Simulation summary

- Mn-doped 4H-SiC (P6₃mc, 3.0×10²¹ cm⁻³, 6.25% of Si sites substituted), periodic array of neutral dopants, site beside 4 C (quasi-cubic), at the undoped r2SCAN lattice, site symmetry 3m, no spin-orbit coupling: HSE06 on r²SCAN geometries (remark: not checked against measurements; another form is close in energy, and other methods may prefer it) computed mean energy of the third-lowest majority-spin Mn d level in the gap (above the valence band edge) 2.40 eV, computed bottom of the third-lowest majority-spin Mn d level in the gap (above the valence band edge) 2.36 eV, computed top of the third-lowest majority-spin Mn d level in the gap (above the valence band edge) 2.54 eV, filling of the third-lowest majority-spin Mn d level in the gap 0.0 %, share on Mn of the third-lowest majority-spin Mn d level in the gap 39 %